Computed values

crystal & symmetry & method & result \\
\hline
KTlReCl6 & P-31c & r2SCAN+rVV10 & Re 5d-band center vs. VBM (occupied states) -2.98 eV; electron occupation of the 3p subshell per chlorine atom 5.4; Cl 3p-band center vs. VBM (occupied states) -2.75 eV \\
BaSn2S5 & Pccn & r2SCAN+rVV10 & S 3p-band center vs. VBM (occupied states) -1.82 eV \\